First-principles data

Ca₄Ni₃C₃N₂ [C2/m, monoclinic], interstitial S atom (Sᵢ) by DFT-r2SCAN (remark: for that concentration alone) → binding energy of a single interstitial S atom 2.02 eV
CaRu2B2 [I4/mmm], interstitial S by DFT-r2SCAN → binding energy of a single interstitial S atom 0.42 eV, V(host + one S atom) − V(host) 14.3 Å^3, change in the cell's net magnetic moment due to a single sulfur interstitial 0.00 Bohr magnetons
V2C [Pbcn], interstitial S by DFT-r2SCAN (remark: with one C atom pushed out of its site, with the framework broken) → binding energy of a single interstitial S atom -0.24 eV
Zr4SiC3 [P63/mmc], interstitial S by DFT-r2SCAN (remark: with one Si atom pushed out of its site, with the framework broken) → binding energy of a single interstitial S atom 2.04 eV
TiHf₂N [Immm, orthorhombic], interstitial S atom (Sᵢ) by DFT-r2SCAN → binding energy of a single interstitial S atom 1.77 eV, V(host + one S atom) − V(host) 13.1 Å^3, change in the cell's net magnetic moment due to a single sulfur interstitial 0.00 Bohr magnetons
monoclinic BiSrO₃, interstitial S atom (Sᵢ) by DFT-r2SCAN → binding energy of a single interstitial S atom -0.16 eV, V(host + one S atom) − V(host) 60.7 Å^3, change in the cell's net magnetic moment due to a single sulfur interstitial 0.00 Bohr magnetons
Cu₇Si [Fm-3m, cubic], interstitial S atom (Sᵢ) by DFT-r2SCAN (remark: sensitive to the k-mesh, with the framework broken) → binding energy of a single interstitial S atom -2.38 eV
SnAg₅Mg₂ [Pbam, orthorhombic], interstitial S atom (Sᵢ) by DFT-r2SCAN (remark: sensitive to the k-mesh) → binding energy of a single interstitial S atom -0.10 eV